| formula | theory | remark | log10 of the thermal desorption rate constant k_des in s⁻¹ at 200 °C | log10 of the thermal desorption rate constant k_des in s⁻¹ at 300 °C | log10 of the thermal desorption rate constant k_des in s⁻¹ at 400 °C |
|---|---|---|---|---|---|
| MoH2Cp2 adsorbed on Si-terminated tetragonal MoSi2(112) | detailed balance with unit sticking on r2SCAN+rVV10//rev-vdW-DF2 | the same calculation in rev-vdW-DF2 missed its lab check on binding energies; some starts fell apart, so it may be short-lived | 2.6 | 5.2 | 6.9 |
| Mo(C6H6)2_ads on molybdenum (110) | detailed balance with unit sticking on optB88-vdW//rev-vdW-DF2 | the same calculation in rev-vdW-DF2 missed its lab check on binding energies | -4.1 | -0.6 | 1.8 |
| C(CH2CH3)CH2CH2CH2CH ring adsorbed on Ir(111) | detailed balance with unit sticking on rev-vdW-DF2 | this method missed its lab check on binding energies | 2.8 | 5.6 | 7.5 |
| CHCCHCO adsorbed on Co(0001) | detailed balance with unit sticking on r2SCAN+rVV10//rev-vdW-DF2 | the same calculation in rev-vdW-DF2 missed its lab check on binding energies | -22.8 | -15.4 | -10.3 |
| SiF2(CH3)2_ads on ruthenium (0001) | detailed balance with unit sticking on optB88-vdW//rev-vdW-DF2 | the same calculation in rev-vdW-DF2 missed its lab check on binding energies | 10.9 | 11.7 | 12.2 |
| RhCl3 adsorbed on Rh(111) | detailed balance with unit sticking on RPBE//rev-vdW-DF2 | the same calculation in rev-vdW-DF2 missed its lab check on binding energies; some starts fell apart, so it may be short-lived | -14.5 | -9.0 | -5.1 |
| SiH2F2 adsorbed on the (111) facet of NiSi2 with Si as the terminating layer | detailed balance with unit sticking on optB88-vdW//rev-vdW-DF2 | the same calculation in rev-vdW-DF2 missed its lab check on binding energies | 12.6 | 12.9 | 13.1 |
| SiH3F* on Si-terminated C54-TiSi2(111) | detailed balance with unit sticking on optB88-vdW//rev-vdW-DF2 | the same calculation in rev-vdW-DF2 missed its lab check on binding energies; some starts fell apart, so it may be short-lived | 11.9 | 12.5 | 12.9 |
| Ni(CH2CHCH2)Cp adsorbed on Ni/Si-terminated NiSi(010) (axes b < a < c) | detailed balance with unit sticking on RPBE//rev-vdW-DF2 | the same calculation in rev-vdW-DF2 missed its lab check on binding energies | 11.8 | 12.9 | 13.6 |
| SiH2Br2 adsorbed on the (10-12) facet of TaSi2 with Si as the terminating layer | detailed balance with unit sticking on optB88-vdW//rev-vdW-DF2 | the same calculation in rev-vdW-DF2 missed its lab check on binding energies; some starts fell apart, so it may be short-lived | 8.3 | 9.8 | 10.8 |